Simulation summary

InGaZnO$_4$ (amorphous, quench rate = 270 K/ps), O atom (bonded to 1 Ga and 2 Zn; 3.92 Å from the defect) at interstitial H (charge -1; as H on metal; nearest metals Ga at 1.6 Å, Ga at 2.0 Å, In at 2.6 Å, Zn at 3.5 Å and Zn at 3.5 Å) / DFT-r2SCAN (remark: not checked against measurements; a learned potential made the glass; usually not the lowest form at this charge; without the cell's charged background, about 0.2 eV higher per unit of positive charge; with the core hole its sign may differ) / O 1s BE shift (initial state only) vs. mean O BE of the defect-free film -0.23 eV / O 1s binding energy shift without final-state effects, relative to the same atom in the absence of the defect -0.15 eV